First-principles data

When InGaS₂Se [Cmc2₁] (-0.75% [010] uniaxial strain) is calculated with r²SCAN+rVV10, the energy relative to the unstrained structure is 0.145 meV per atom and the longitudinal stress in uniaxial tension (+) or compression (−) is -0.272 GPa.